We ran r²SCAN+rVV10 on USbS in P4/nmm and found that its volume is 24 Å^3/atom.